Compound; System; Theory; Remark; Result
the reaction Hf(NH2)F2* + H* → Hf(NH2)F* + HF* on Hf/N-terminated HfN(100); -; r²SCAN+rVV10//rev-vdW-DF2; "the same calculation in rev-vdW-DF2 missed its lab check; freeing the products takes more than this barrier; only an estimate, as no saddle converged; a reactant or product has no intact minimum"; reaction barrier referenced to the separately adsorbed reactants 2.94 eV
one additional H atom incorporated in an amorphous Ru72B28 matrix; single cell, highest saddle point on the lowest-barrier percolation path, Ru neighbors at 1.69, 1.70 and 1.78 Å; r²SCAN; a learned potential made the glass; "imaginary vibrational frequency of H in the fixed host, lowest of three modes 500 cm-1; intermediate of the three vibrational eigenfrequencies of the H atom in a static host 1290 cm-1; highest of the three normal-mode frequencies of hydrogen in a rigid host 1873 cm-1"